First-principles data

r²SCAN predicts that the (110) SSeV surface in Imma has a surface energy of 0.16 J m⁻². HSE predicts that Ba$_3$Ge$_4$Se in Pnma has a calculated lowest direct bandgap of 1.47 eV and a bandgap calculated with spin–orbit coupling (SOC) of 1.47 eV. r²SCAN predicts that Ba$_3$O$_9$Re$_2$ in R$\bar{3}$m has an elastic shear modulus of 59 GPa and a tensile modulus of 151 GPa. r²SCAN gives Zr3Au4Sn4 in P-43m a calculated density of 9.55 g/cm³, an energy above the lowest-energy combination of other phases of 20 meV/atom and a cohesive energy per atom of 4.44 eV/atom.